InCo$_{4}$La$_{2}$Ge$_{3}$ (P$\bar{4}$m2) | r²SCAN | electron occupation of the 4p subshell per germanium atom: 3.1 | occupied Ge 4p band center relative to the Fermi level: -3.09 eV
ReFeMn$_{2}$O$_{6}$ (P2$_{1}$/c) | r2SCAN+U | electron occupation of the 2p subshell per oxygen atom: 5.1 | centroid of the occupied O 2p PDOS (E$_{VBM}$ = 0): -4.96 eV
Ba2La(CO3)3F (P21/m) | r²SCAN | electron occupation of the 5p subshell per barium atom: 6.0 | centroid of the occupied Ba 5p PDOS (E$_{VBM}$ = 0): -10.71 eV | electron occupation of the 5d subshell per lanthanum atom: 1.1 | centroid of the occupied La 5d PDOS (E$_{VBM}$ = 0): -3.98 eV | electron occupation of the 4f subshell per lanthanum atom: 0.2 | centroid of the occupied La 4f PDOS (E$_{VBM}$ = 0): -2.58 eV
Ag$_{5}$PO$_{4}$Te (P4/nmm) | r²SCAN | electron occupation of the 5s subshell per tellurium atom: 1.8 | centroid of the occupied Te 5s PDOS (E$_{VBM}$ = 0): -11.80 eV | electron occupation of the 5p subshell per tellurium atom: 4.6 | centroid of the occupied Te 5p PDOS (E$_{VBM}$ = 0): -3.24 eV
LaPt2In2 (I4/mmm) | r²SCAN | electron occupation of the 5d subshell per lanthanum atom: 1.9 | occupied La 5d band center relative to the Fermi level: -2.61 eV | electron occupation of the 4f subshell per lanthanum atom: 0.2 | occupied La 4f band center relative to the Fermi level: -1.95 eV | electron occupation of the 5d subshell per platinum atom: 9.0 | occupied Pt 5d band center relative to the Fermi level: -3.32 eV
C$_{38}$H$_{20}$F$_{12}$N$_{4}$O$_{4}$Pd$_{2}$ (P$\bar{1}$) | r2SCAN+rVV10 | electron occupation of the 2p subshell per nitrogen atom: 3.6 | centroid of the occupied N 2p PDOS (E$_{VBM}$ = 0): -6.05 eV | electron occupation of the 1s subshell per hydrogen atom: 0.7 | centroid of the occupied H 1s PDOS (E$_{VBM}$ = 0): -6.96 eV | electron occupation of the 4d subshell per palladium atom: 8.6 | centroid of the occupied Pd 4d PDOS (E$_{VBM}$ = 0): -3.11 eV
Y$_{2}$Ge$_{2}$Bi (P4/mbm) | r²SCAN | electron occupation of the 4d subshell per yttrium atom: 2.1 | occupied Y 4d band center relative to the Fermi level: -2.69 eV | electron occupation of the 4s subshell per germanium atom: 1.4 | occupied Ge 4s band center relative to the Fermi level: -8.77 eV | electron occupation of the 4p subshell per germanium atom: 2.9 | occupied Ge 4p band center relative to the Fermi level: -3.07 eV
Ti3GaC (P2/m) | r²SCAN | electron occupation of the 3d subshell per titanium atom: 2.8 | occupied Ti 3d band center relative to the Fermi level: -2.02 eV | electron occupation of the 4s subshell per gallium atom: 1.2 | occupied Ga 4s band center relative to the Fermi level: -6.61 eV | electron occupation of the 4p subshell per gallium atom: 2.6 | occupied Ga 4p band center relative to the Fermi level: -2.46 eV
C$_{14}$H$_{14}$N$_{2}$Na$_{2}$O$_{5}$ (Pc) | r2SCAN+rVV10 | electron occupation of the 2p subshell per carbon atom: 2.7 | centroid of the occupied C 2p PDOS (E$_{VBM}$ = 0): -5.20 eV | electron occupation of the 2p subshell per oxygen atom: 4.8 | centroid of the occupied O 2p PDOS (E$_{VBM}$ = 0): -3.83 eV | electron occupation of the 2p subshell per nitrogen atom: 4.1 | centroid of the occupied N 2p PDOS (E$_{VBM}$ = 0): -5.55 eV
ZnCu$_{3}$Zr (P2$_{1}$/m) | r²SCAN | electron occupation of the 4d subshell per zirconium atom: 3.3 | occupied Zr 4d band center relative to the Fermi level: -2.26 eV | electron occupation of the 3d subshell per copper atom: 9.7 | occupied Cu 3d band center relative to the Fermi level: -3.39 eV | electron occupation of the 3d subshell per zinc atom: 10 | occupied Zn 3d band center relative to the Fermi level: -7.49 eV
Ga$_{2}$Pt$_{4}$Y (P4$_{2}$/mnm) | r²SCAN | electron occupation of the 4d subshell per yttrium atom: 1.9 | occupied Y 4d band center relative to the Fermi level: -3.08 eV | electron occupation of the 5d subshell per platinum atom: 9.0 | occupied Pt 5d band center relative to the Fermi level: -3.50 eV | electron occupation of the 4s subshell per gallium atom: 1.2 | occupied Ga 4s band center relative to the Fermi level: -7.64 eV
GaAuNb$_{3}$ (P2$_{1}$3) | r²SCAN | electron occupation of the 4p subshell per gallium atom: 2.5 | occupied Ga 4p band center relative to the Fermi level: -3.43 eV
RhCoLa$_{6}$ (R$\bar{3}$) | r²SCAN | electron occupation of the 4d subshell per rhodium atom: 8.3 | occupied Rh 4d band center relative to the Fermi level: -3.04 eV
Zr$_{3}$Sc$_{2}$MgN$_{6}$ (C2/m) | r²SCAN | electron occupation of the 3d subshell per scandium atom: 1.5 | occupied Sc 3d band center relative to the Fermi level: -3.98 eV | electron occupation of the 4d subshell per zirconium atom: 2.3 | occupied Zr 4d band center relative to the Fermi level: -4.55 eV | electron occupation of the 2p subshell per nitrogen atom: 4.3 | occupied N 2p band center relative to the Fermi level: -4.49 eV
V4FeNi15 (P4/mmm) | r²SCAN | electron occupation of the 3d subshell per vanadium atom: 3.9 | occupied V 3d band center relative to the Fermi level: -2.80 eV | electron occupation of the 3d subshell per iron atom: 6.5 | occupied Fe 3d band center relative to the Fermi level: -4.04 eV | electron occupation of the 3d subshell per nickel atom: 8.8 | occupied Ni 3d band center relative to the Fermi level: -2.50 eV
InZnAu$_{4}$Y$_{2}$ (P4/mmm) | r²SCAN | electron occupation of the 4d subshell per yttrium atom: 2.4 | occupied Y 4d band center relative to the Fermi level: -2.99 eV | electron occupation of the 5d subshell per gold atom: 9.6 | occupied Au 5d band center relative to the Fermi level: -4.85 eV | electron occupation of the 3d subshell per zinc atom: 10 | occupied Zn 3d band center relative to the Fermi level: -7.41 eV
C2H5Cd2N5O8S2 (P-1) | r2SCAN+rVV10 | electron occupation of the 2p subshell per nitrogen atom: 3.9 | centroid of the occupied N 2p PDOS (E$_{VBM}$ = 0): -5.80 eV | electron occupation of the 1s subshell per hydrogen atom: 0.5 | centroid of the occupied H 1s PDOS (E$_{VBM}$ = 0): -8.56 eV | electron occupation of the 3p subshell per sulfur atom: 1.2 | centroid of the occupied S 3p PDOS (E$_{VBM}$ = 0): -7.65 eV
Sn$_{2}$IrY$_{6}$ (P$\bar{6}$2m) | r²SCAN | electron occupation of the 4d subshell per yttrium atom: 2.0 | occupied Y 4d band center relative to the Fermi level: -1.71 eV | electron occupation of the 5d subshell per iridium atom: 8.0 | occupied Ir 5d band center relative to the Fermi level: -2.67 eV | electron occupation of the 5s subshell per tin atom: 1.4 | occupied Sn 5s band center relative to the Fermi level: -7.45 eV
ZnAg$_{3}$La (I4mm) | r²SCAN | electron occupation of the 5d subshell per lanthanum atom: 2.4 | occupied La 5d band center relative to the Fermi level: -2.08 eV | electron occupation of the 4f subshell per lanthanum atom: 0.2 | occupied La 4f band center relative to the Fermi level: -1.70 eV | electron occupation of the 4d subshell per silver atom: 9.8 | occupied Ag 4d band center relative to the Fermi level: -5.01 eV
CuNiLa$_{2}$ (Amm2) | r²SCAN | electron occupation of the 3d subshell per copper atom: 9.6 | occupied Cu 3d band center relative to the Fermi level: -3.36 eV
CuRu$_{3}$Sc$_{4}$ (P4/mmm) | r²SCAN | electron occupation of the 3d subshell per scandium atom: 1.8 | occupied Sc 3d band center relative to the Fermi level: -1.91 eV | electron occupation of the 4d subshell per ruthenium atom: 7.6 | occupied Ru 4d band center relative to the Fermi level: -1.79 eV | electron occupation of the 3d subshell per copper atom: 9.7 | occupied Cu 3d band center relative to the Fermi level: -3.29 eV
Mn$_{4}$YSe$_{8}$ (R$\bar{3}$m) | r²SCAN | electron occupation of the 4d subshell per yttrium atom: 1.7 | electron occupation of the 3d subshell per manganese atom: 5.3 | occupied Mn 3d band center relative to the Fermi level: -3.56 eV | electron occupation of the 4p subshell per selenium atom: 4.7 | occupied Se 4p band center relative to the Fermi level: -3.06 eV
La3Pd4Pt2Si6 (P4mm) | r²SCAN | electron occupation of the 5d subshell per platinum atom: 8.9 | occupied Pt 5d band center relative to the Fermi level: -4.44 eV | electron occupation of the 3p subshell per silicon atom: 2.8 | occupied Si 3p band center relative to the Fermi level: -3.46 eV
Sn$_{2}$La$_{5}$Si$_{2}$ (Cmce) | r²SCAN | electron occupation of the 5p subshell per tin atom: 2.9 | occupied Sn 5p band center relative to the Fermi level: -1.40 eV | electron occupation of the 3p subshell per silicon atom: 3.0 | occupied Si 3p band center relative to the Fermi level: -1.99 eV